compound; system; method; shortest bond from adsorbate Ru to surface Cu [Å]; shortest bond from adsorbate O to surface Cu [Å]; largest change in Ru-O bond length on adsorption [Å]
RuO4 on clean Cu(111); non-dissociative adsorption, θ = 1.14 nm⁻²; r2SCAN+rVV10; 2.65; 1.98; 0.229